Computed values

Task: estimate the r²SCAN result for a neutral vacancy on the molybdenum sublattice (site 3 of 4) in Mo4C3 (space group #160) (28-atom supercell).
Answer: electronic density of states near the Fermi level (within about 0.4 eV) 0.547 states/eV per atom

Task: estimate the r²SCAN result for PdPt7Zn3 (space group #8).
Answer: electronic density of states near the Fermi level (within about 0.4 eV) 0.752 states/eV per atom and ΔE_mix vs. C2/m Pd8Zn3 and C2/m Pt8Zn3 -6.487 meV per atom

Task: estimate the HSEsol result for Sr2SnS3 (space group C2/c).
Answer: calculated bandgap 2.57 eV

Task: estimate the r²SCAN result for Sc substituting for Ti in TiCo2Ga (space group Fm-3m) (1 in 8).
Answer: electronic density of states near the Fermi level (within about 0.4 eV) 0.439 states/eV per atom, spin polarization near the Fermi level 54.62 %, net spin magnetic moment per cell 7.258 μB and max. atomic spin moment m_s 0.781 μB